[HISS] C on O's site near the interface of amorphous Al2O3 on bixbyite In2O3(001), 6.2 Å into the bixbyite In2O3 from interface 1 (remark: one site in one model; one charge is only metastable; the defect moves or rebonds away from this site; includes a wider rearrangement of the stack; an unsure charge correction; its depth differs with its charge; the same calculation in HSE06 missed its lab check): transition level above valence band of bixbyite In2O3 (+6/+5) = 3.77 eV